DFT results

DFT (PBEsol) run on GaN:Fe (8.33 cat%), layered hexagonal structure with the layers fixed flat, no applied stress, one SQS realization with cell contents Ga44Fe4N48 (remark: not checked against measurements) finished: unit-cell dimension a = 3.314 Å, c-axis lattice parameter = 4.701 Å
DFT (r2SCAN) run on GaN with dual cation substitution by Mg (8.33%) and Si (8.33%) in the layered-hexagonal (h-BN-type) phase, layers held planar, epitaxial constraint: wurtzite-phase (0001), biaxial strain +2%, single quasirandom configuration, Ga40Mg4Si4N48 (remark: not checked against measurements) finished: unit-cell dimension a = 3.240 Å, c-axis lattice parameter = 4.814 Å